Ru8B3 (space group P63/mmc) (slab: large) was studied in r²SCAN (remark: −0.62 eV on another face), where its adsorption energy of N less that of O by r2SCAN equals -0.33 eV.